Computed values

## tetragonal Pt₂Si, dilute Te solute
DFT (r2SCAN) results
remark: it replaces Si; with a chemical potential of -1.88 eV for the replaced atom
solution energy relative to the elemental solute: 1.40 eV

## B82-Zr₂Al, dilute Fe solute
DFT (r2SCAN) results
remark: it replaces Al; with a chemical potential of -1.16 eV for the replaced atom
solution energy relative to the elemental solute: 0.59 eV